Simulation summary

transition-state theory on r2SCAN+rVV10 gives the reaction O-[C4H12NSi]* + Hf(NEtMe)4 → O-Hf(NEtMe)3* + [C4H12NSi]NEtMe (Hf(NEtMe)4 = tetrakis(ethylmethylamido)hafnium) at a full inhibitor layer of bis(dimethylamino)dimethylsilane (bound by SiMe2(NMe2)2 + H* → SiC4H12N* + C2H7N; 1.7 per nm²) on amorphous HfO2 surface with an OH density of 6.7 nm⁻² (1.19 nm² cell, gas at 10 Pa) (remark: not checked against measurements; a higher saddle may lie on the way; from a constrained structure, not a true saddle; one patch of a glass that a learned potential made; other bonds change too; the true top may be higher; with estimated vibrations) a log10 of the net rate per site in s⁻¹, ignoring competing reactions (150 °C) of -16.8, a log10 of the net rate per site in s⁻¹, ignoring competing reactions (250 °C) of -14.6 and a log10 of the net rate per site in s⁻¹, ignoring competing reactions (350 °C) of -13.2.
rev-vdW-DF2//r2SCAN+rVV10 predicts that the reaction O-H* + Ru(EtCp)2 → O-Ru(EtCp)* + EtCpH (Ru(EtCp)2 = bis(ethylcyclopentadienyl)ruthenium) at a full inhibitor layer of benzoic acid (bound by PhCOOH + OH* → C7H5O2* + H2O; 3.4 per nm²), less one molecule per cell, on amorphous SiO2 surface with an OH density of 4.1 nm⁻² (1.45 nm² cell) (remark: not checked against measurements; one patch of a glass that a learned potential made; the slab has a lower form) has a transition-state energy (relative to the separated reactants) of 2.63 eV, an activation barrier (from the adsorbed state) of 3.77 eV, a reaction energy (from the separated reactants to the adsorbed products) of 1.99 eV and a reaction energy (from the separated reactants to the separated products) of 2.37 eV.
optB88-vdW//r2SCAN+rVV10 predicts that the reaction Si2Cl6 → Si(SiCl3)Cl2* + Cl* at a full inhibitor layer of butanethiol (bound by BuSH → C4H9S* + ½ H2; 5.6 per nm²), less one molecule per cell, on clean TiN(100) surface (1.78 nm² cell) (remark: not checked against measurements; from a constrained structure, not a true saddle; the inhibitors move aside, over an unknown barrier; the reference layer relaxed to a lower form; the top may be a constrained point on the way into the layer) has a transition-state energy (relative to the separated reactants) of 0.71 eV and a shift of the transition-state energy by the inhibitor (inhibited less uninhibited surface, each at its best site) of 3.57 eV.
transition-state theory on r2SCAN+rVV10 predicts that the reaction C4H9S* + NH3 → BuSH + NH2* at a full inhibitor layer of butanethiol (bound by BuSH → C4H9S* + ½ H2; 6.1 per nm²) on bare W(110) (1.48 nm² cell, gas at 10 Pa) (remark: this method missed its lab check on layers' densities and losses; includes a rearrangement of the surface; the loss may only thin the layer) has a log10 of the net rate per site in s⁻¹, ignoring competing reactions (150 °C) of -13.3, a log10 of the net rate per site in s⁻¹, ignoring competing reactions (250 °C) of -10.1, a log10 of the net rate per site in s⁻¹, ignoring competing reactions (350 °C) of -8.3 and a log10 of the net rate per site in s⁻¹, ignoring competing reactions (450 °C) of -7.0.
optB88-vdW//r2SCAN+rVV10 gives the reaction [C4H12O3Si]* + Ru(tmm)(CO)3 → [C4H12O3Si]Ru(tmm)(CO)2* + CO (Ru(tmm)(CO)3 = tricarbonyl(trimethylenemethane)ruthenium) at a full inhibitor layer of butyltrihydroxysilane (bound by Si(nBu)(OH)3 → SiC4H11O3* + ½ H2; 5.1 per nm²) on clean ruthenium (0001) surface (1.57 nm² cell) (remark: not checked against measurements; from a constrained structure, not a true saddle) a transition-state energy (relative to the separated reactants) of 4.25 eV and an activation barrier (from the adsorbed state) of 4.79 eV.
r2SCAN+rVV10 predicts that an inhibitor layer of CF3C2H4SH (bound by CF3C2H4SH → C3H4SF3* + ½ H2) on bare Cu(111) (1.48 nm² cell, 0.7 molecules per nm²) has a mean length of the S-Cu bonds to the surface of 2.25 Å, a mean Bader charge of a molecule's largest adsorbed fragment of -0.41 e and a change in the cell's dipole moment from the uninhibited surface (positive if its positive end points outward) of 0.07 e Å.